DFT results

## GaAgFr2F6 (space group Fm-3m), (111)-plane biaxial strain: -0.75%
r2SCAN results
E(ε) − E(0): 0.479 meV atom⁻¹
mean in-plane stress σ_∥ (positive = tensile): -0.585 GPa

## h-BN (space group P63/mmc), +3.6% uniaxial strain along [1-100]
LDA results
E(ε) − E(0): 29.41 meV atom⁻¹
uniaxial stress (tension positive): 30.56 GPa

## AuInI2 (space group C2/m), uniaxial strain ∥ [100]: +1%
MACE-MPA-0 (machine-learned potential) results
E(ε) − E(0): 0.043 meV atom⁻¹
uniaxial stress (tension positive): 0.033 GPa

## La3Bi6SbAs2 (space group C2/m), +1% biaxial strain in the (010) plane
PET-OMat-S (machine-learned potential) results
remark: doubtful: it relaxed to a cell whose proportions differ from the given one's by over 8%
E(ε) − E(0): 2.147 meV atom⁻¹
mean in-plane stress σ_∥ (positive = tensile): 1.115 GPa

## Ag2P2O7 (space group C2/m), +2.25% shear strain between [001] and [010]
r2SCAN results
E(ε) − E(0): 0.857 meV atom⁻¹
stress in shear: 0.945 GPa

## HfSnO3 (space group R3m), (0001) biaxial strain, ε_∥ = -4.5%, ε_⊥ = 0
LAK results
E(ε) − E(0): 78.78 meV atom⁻¹
mean in-plane stress σ_∥ (positive = tensile): -20.47 GPa

## ordered Ga0.5Al0.5N (space group R-3m), uniaxial strain ∥ [0001]: +0.75%
r2SCAN results
E(ε) − E(0): 0.811 meV atom⁻¹
uniaxial stress (tension positive): 4.674 GPa

## K2CaH3F (space group Immm), -1% biaxial strain in the (001) plane
r2SCAN results
E(ε) − E(0): 0.891 meV atom⁻¹
mean in-plane stress σ_∥ (positive = tensile): -0.756 GPa

## Cs2SeI4 (space group I4/mmm), (001)-plane biaxial strain: -2.4%
PBEsol results
E(ε) − E(0): 2.569 meV atom⁻¹
mean in-plane stress σ_∥ (positive = tensile): -0.378 GPa

## SrAuCuGe2 (space group I-4m2), +2.25% biaxial strain in the (001) plane
PET-OMat-S (machine-learned potential) results
E(ε) − E(0): 5.506 meV atom⁻¹
mean in-plane stress σ_∥ (positive = tensile): 1.699 GPa

## TiGeO4 (space group I-4m2), (110) biaxial strain, ε_∥ = -3.6%, ε_⊥ = 0
PBEsol+U results
E(ε) − E(0): 40.71 meV atom⁻¹
mean in-plane stress σ_∥ (positive = tensile): -17.10 GPa

## chalcopyrite AgAlS2 (space group I-42d), +2% uniaxial strain along [001], other dimensions held
vdW-DF-C09 results
E(ε) − E(0): 2.054 meV atom⁻¹
uniaxial stress (tension positive): 1.555 GPa

## chalcopyrite GaCuSe2 (space group I-42d), (100)-plane biaxial strain: +1%
PET-OMat-S (machine-learned potential) results
E(ε) − E(0): 1.001 meV atom⁻¹
mean in-plane stress σ_∥ (positive = tensile): 0.708 GPa

## KAcSe2 (space group R-3m), (0001)-plane biaxial strain: -3%
PET-MAD-S 1.6 (machine-learned potential) results
E(ε) − E(0): 14.91 meV atom⁻¹
mean in-plane stress σ_∥ (positive = tensile): -2.349 GPa

## Al2GaLa2Ge (space group P-6m2), (0001)-plane biaxial strain: +1%
SevenNet-0 (machine-learned potential) results
E(ε) − E(0): 1.648 meV atom⁻¹
mean in-plane stress σ_∥ (positive = tensile): 1.059 GPa

## zinc-blende InSb (space group F-43m), uniaxial strain ∥ [110]: +1%
HSE06 results
E(ε) − E(0): 1.002 meV atom⁻¹

## SnPbTe2 (space group R3m), uniaxial strain ∥ [1-100]: +1.2%
r²SCAN+rVV10 results
E(ε) − E(0): 0.588 meV atom⁻¹
uniaxial stress (tension positive): 0.468 GPa

## In2Ga2Se3Te (space group Cm), +2% biaxial strain in the (100) plane, other dimensions held
LDA results
E(ε) − E(0): 6.693 meV atom⁻¹
mean in-plane stress σ_∥ (positive = tensile): 1.873 GPa

## Al2Se3 (space group Cc), +2% biaxial strain in the (001) plane
r²SCAN+rVV10 results
E(ε) − E(0): 4.331 meV atom⁻¹
mean in-plane stress σ_∥ (positive = tensile): 1.308 GPa

## wurtzite ZnS (space group P63mc), +0.75% [0001]/[1-100] shear strain
PET-OMat-S (machine-learned potential) results
E(ε) − E(0): 0.103 meV atom⁻¹
stress in shear: 0.222 GPa

## Hg4Zn2Se5Te (space group P3m1), (10-10)-plane biaxial strain: +3%
r²SCAN+SOC results
E(ε) − E(0): 12.05 meV atom⁻¹
mean in-plane stress σ_∥ (positive = tensile): 2.291 GPa

## NbLaO4 (space group I41/a), (001)-plane biaxial strain: -0.8%
r²SCAN+SOC results
E(ε) − E(0): 1.452 meV atom⁻¹
mean in-plane stress σ_∥ (positive = tensile): -2.072 GPa

## PbAgBr3 (space group Pm), (001)-plane biaxial strain: +2.4%
r²SCAN+rVV10 results
E(ε) − E(0): 2.802 meV atom⁻¹
mean in-plane stress σ_∥ (positive = tensile): 0.492 GPa

## ordered Hf0.5Zr0.5S2 (space group C2/m), uniaxial strain ∥ [010]: -3%
PET-MAD-S 1.6+D3(BJ) (machine-learned potential) results
E(ε) − E(0): 8.959 meV atom⁻¹
uniaxial stress (tension positive): -4.171 GPa